Calculated properties

formula & case & method & remark & mean Br-Rh ICOHP (added Br bonded to 2 Rh) [eV] & mean Br-Rh bond order ICOBI (added Br bonded to 2 Rh) \\
\hline
Br/Rh(111) with 8.0 Br atoms nm⁻² adsorbed on the originally clean surface & 0.75 nm² cell & r²SCAN+rVV10 & from a provisional projection; r2SCAN+rVV10's magnetism here may be an artefact & -1.97 & 0.33 \\